First-principles data

compound, functional, remark, ΔE_rxn (species adsorbed separately) [eV]
loss of one H from SiH₃OC(CH₃)(CHC(CH₃)(O))* to form SiH₂OC(CH₃)(CHC(CH₃)(O))* and H* on iridium (211), r²SCAN+rVV10//rev-vdW-DF2, "not checked against measurements; a lower, chelated state may have been missed; a pose with a barely broken bond is lower", -1.83